{"compound": "Sn3MgO4", "system": "2D sheet", "method": "r2SCAN", "hole eff. mass (directional harmonic avg.) [m_e]": 8.927}
{"compound": "Rb4IrCuC4", "space_group": "P-3m1, No. 164", "method": "PBEsol", "hole eff. mass (directional harmonic avg.) [m_e]": 0.600}
{"compound": "K5Ba2Sb3", "space_group": "I4/mmm, No. 139", "method": "PBE+D4", "hole eff. mass (directional harmonic avg.) [m_e]": 0.541, "frequency of the highest optical mode at Γ in the computed cell [cm-1]": 128.9}
{"compound": "Sn3TeSe5", "system": "sheet", "method": "r2SCAN", "hole eff. mass (directional harmonic avg.) [m_e]": 0.400}
{"compound": "yttrium chloride", "space_group": "C2/m, No. 12", "system": "2D sheet, 1 layer", "method": "LDA", "hole eff. mass (directional harmonic avg.) [m_e]": 2.822}
{"compound": "TiSiC2", "space_group": "R3m, No. 160", "method": "PBEsol", "hole eff. mass (directional harmonic avg.) [m_e]": 1.386, "VRH shear modulus G [GPa]": 63.83, "E_Hill [GPa]": 172.2, "C11 [GPa]": 348.9, "C12 [GPa]": 114.5}
{"compound": "La4S3OTe2", "space_group": "C222, No. 21", "method": "PBEsol", "remark": "doubtful", "hole eff. mass (directional harmonic avg.) [m_e]": 0.467}
{"compound": "Sc3Ga2B4Al3N12", "space_group": "P3", "method": "PBEsol", "hole eff. mass (directional harmonic avg.) [m_e]": 1.177, "frequency of the highest optical mode at Γ in the computed cell [cm-1]": 1023}